First-principles data

| Formula | System | Theory | Remark | Result |
|---|---|---|---|---|
| unsupported 6-cation-layer Hf0.5Zr0.5O2 (001) slab cleaved from the antipolar Pbca phase | indexed on a 10.0 × 5.2 × 5.1 Å cell, Hf and Zr in alternate planes, bare, doped with 2 La for Hf and 1 O vacancy per 53 Å² cell, dopants in the middle layers | PBEsol on r2SCAN+rVV10 geometries | not checked against measurements; the doped film is only metastable | solution energy (hexagonal La2O3 consumed, monoclinic HfO2 formed) 0.303 eV per La; abs. change in face-to-face E_vac offset (doped vs. undoped) 0.50 eV |
| slab model of the tetragonal ZrO2 (101) surface (P42/nmc, free-standing, 6 cation layers) | indexed on a 3.6 × 3.6 × 5.2 Å cell, with 2 H2O taken up on each face, doped with 2 La for Zr and 1 O vacancy per 45 Å² cell, dopants in the middle layers | PBEsol on r2SCAN+rVV10 geometries | not checked against measurements | solution energy (hexagonal La2O3 consumed, monoclinic ZrO2 formed) -0.003 eV per La |
| unsupported 6-cation-layer HfO2 (001) slab cleaved from the monoclinic P21/c phase | 2×1 cell, bare, doped with 1 La for Hf and 1 F for O per 53 Å² cell, dopants in the middle layers | one-shot HSE06 on r2SCAN+rVV10 orbitals and geometries | not checked against measurements | solution energy of lanthanum for host + hexagonal La2O3 + HF → La-doped host + monoclinic HfO2 + H2O 0.190 eV per La |